Task: estimate the RS-DDH result for the point defect In_Al in AlBiMg2O6 (No. 146) (sublattice concentration 1/4) (remark: doubtful).
Answer: calculated largest energy gap near the Fermi level 3.499 eV

Task: estimate the DFT-r2SCAN result for the (11-20) surface of Nb4AlSiC2 (P-6m2) (6.3 Å film).
Answer: density of states within about 0.2 eV of the Fermi energy 0.530 states/eV per atom

Task: estimate the r²SCAN+rVV10 result for the point defect V_N^{0} in HfN2OZr (No. 107) (supercell of 25 atoms).
Answer: calculated largest energy gap near the Fermi level 1.173 eV and calculated energy gap between occupied and unoccupied states 0.000 eV

Task: estimate the DFT-r2SCAN result for the point defect S_N (site 1 of 2) in Hf3N6NbSc2 (No. 12) (sublattice concentration 1/18) (remark: doubtful).
Answer: substitutional energy 2.51 eV

Q: What does DFT-PBEsol give for the point defect P_As in As2Cs2Ni (No. 15) (sublattice concentration 1/12)?
A: The calculated largest energy gap near the Fermi level is 0.402 eV and the calculated energy gap between occupied and unoccupied states is 0.402 eV.

Task: estimate the DFT-PBEsol result for the point defect Ba_i^{0} in BaO6RuSb (No. 149) (27-atom cell, μi = μi(pure element)) (remark: doubtful).
Answer: ΔEf -3.39 eV

Task: estimate the DFT-r2SCAN result for Zn substituting for Ga (site 2 of 3) in Ga6AlSb7 (Imm2) (1 in 12).
Answer: substitutional energy 0.45 eV

Q: What does DFT-HSE06 give for the point defect Au_In in TlSe-type GaInTe2 (with 25% gold)?
A: The calculated largest energy gap near the Fermi level is 0.232 eV and the calculated energy gap between occupied and unoccupied states is 0.232 eV.

Task: estimate the DFT-r2SCAN result for Pb substituting for Sn in Ti5Sn3 (P63/mcm) (1 in 12).
Answer: lattice parameter a 8.049 Å, length of lattice vector c 5.433 Å, average nearest-neighbor distance at the 11-coordinate dopant site 2.954 Å and change in cell volume per atom 0.409 %

Q: What does DFT (LDA) give for the point defect Mg_Si in CN4Si2 (No. 7) (sublattice concentration 1/8) (remark: doubtful: it includes the strain energy of another functional's geometry)?
A: The substitutional energy is 4.64 eV.

Q: What does DFT-PBEsol give for Ba3ScO (Pm-3m)?
A: The Voigt-Reuss-Hill Poisson ratio ν_VRH is 0.274, the longitudinal sound velocity vl (polycrystalline) is 3.266 km s⁻¹, the shear sound speed (polycrystalline) is 1.822 km s⁻¹ and the ΘD (elastic) is 188.3 K.

Q: What does DFT-PBEsol give for the point defect N_Br^{0} in Ba2BrCIN2 (No. 8) (28-atom cell, μi = μi(pure element)) (remark: doubtful: it relaxed to a cell whose proportions differ from the given one's by over 8%)?
A: The ΔEf is 6.31 eV.